DFT (PBE) predicts that MgZnSi2O6 in Cm (remark: doubtful: it includes the strain energy of another functional's geometry) has a formation energy per atom of -2.2 eV/atom. DFT (PBEsol) gives ordered Ga0.5Al0.5As0.5Sb0.5 in P3m1, #156 a formation energy per atom of -0.2 eV/atom. DFT (PBE) gives VTi3CN3 in Amm2, #38 a formation energy per atom of -1.4 eV/atom. DFT (PBE) predicts that Mo3Co2C in P4132 has a formation energy per atom of 0.0 eV/atom. DFT (r2SCAN) predicts that Ru2PbBaO6 in P4/mmm, #123 (remark: doubtful: it includes the strain energy of another functional's geometry) has a formation energy per atom of -1.6 eV/atom. DFT (PBE) gives BaHgFeAs2 in F222 a formation energy per atom of -0.3 eV/atom. DFT (PBEsol) gives ZnBe3S2Se2 in P3m1, #156 a formation energy per atom of -0.9 eV/atom. PW91 predicts that paraelectric hexagonal MnYO3 in P63/mmc, #194 (remark: doubtful: it includes the strain energy of another functional's geometry) has a formation energy per atom of -2.7 eV/atom. DFT (PBE) gives Ni5Pt3CoFe3 in Pmmm, #47 (remark: doubtful: it includes the strain energy of another functional's geometry) a formation energy per atom of -0.1 eV/atom. AM05 predicts that Co4TiNb in F-43m, #216 (remark: doubtful: it includes the strain energy of another functional's geometry) has a formation energy per atom of -0.3 eV/atom. r2SCAN+rVV10 predicts that ordered InP0.4As0.6 in R3m, #160 (remark: doubtful: it includes the strain energy of another functional's geometry) has a formation energy per atom of -0.3 eV/atom. DFT-LDA predicts that LiAgCl2 in R-3m has a formation energy per atom of -1.3 eV/atom. PET-MAD-S 1.6 (machine-learned potential) gives WNb3TaC5 in R3m, #160 a formation energy per atom of -0.5 eV/atom. DFT-LDA gives RbGeI3 in P21/m, #11 (remark: doubtful: it includes the strain energy of another functional's geometry) a formation energy per atom of -1.0 eV/atom. DFT-LDA gives YPtAl in P-62m a formation energy per atom of -1.2 eV/atom. PW91 gives Ga2AlN3 in P3m1 (P3m1 order with 33% unlike pairs) (remark: doubtful: it includes the strain energy of another functional's geometry) a formation energy per atom of -0.7 eV/atom.